Computed values

theta-aluminum(III) oxide, nitrogen–nitrogen complex (N_O–N_O), charge -1, spin 1/2, on the O site with 3 Al at a mean 1.79 Å and the O site with 3 Al at a mean 1.79 Å, about C2h symmetry / r²SCAN on HSE06 geometries (remark: this charge is never the stable one) / N↑ − N↓ summed over all Al atoms: 0.01 electrons / N↑ − N↓ summed over all N atoms: 0.93 electrons / N↑ − N↓ summed over all O atoms: 0.06 electrons
wurtzite AlN (P63mc), S on N's site, charge 0, spin 1/2, about Cs symmetry / DD-PBE0 on HSE06 geometries / N↑ − N↓ summed over all Al atoms: 0.64 electrons / N↑ − N↓ summed over all N atoms: 0.36 electrons / N↑ − N↓ summed over all S atoms: 0.00 electrons
ordered Hf0.5Zr0.5O2 (Pc), aluminum–tantalum complex (Al_Hf–Ta_Hf), polar orthorhombic phase, Hf and Zr in alternate (001) planes, charge +1, spin 1/2, about C1 symmetry / DD-PBE0 on HSE06 geometries / N↑ − N↓ summed over all Al atoms: -0.01 electrons / N↑ − N↓ summed over all Hf atoms: -0.01 electrons / N↑ − N↓ summed over all O atoms: 1.03 electrons / N↑ − N↓ summed over all Ta atoms: 0.00 electrons / N↑ − N↓ summed over all Zr atoms: -0.01 electrons
beta-Ga2O3 (C2/m), Al on Ga's site next to Fe on Ga's site, charge 0, spin 5/2, on the Ga site with 6 O at a mean 2.00 Å and the Ga site with 6 O at a mean 2.00 Å, about C1 symmetry / DD-PBE0 on HSE06 geometries / N↑ − N↓ summed over all Al atoms: 0.00 electrons / N↑ − N↓ summed over all Fe atoms: 4.32 electrons / N↑ − N↓ summed over all Ga atoms: 0.03 electrons / N↑ − N↓ summed over all O atoms: 0.64 electrons